{"compound": "rhombohedral BaLaSn2O6", "space_group": "R32", "system": "external pressure of 12 GPa", "method": "BLYP", "N(E) within ~0.2 eV of EF [states/eV per atom]": 0.105}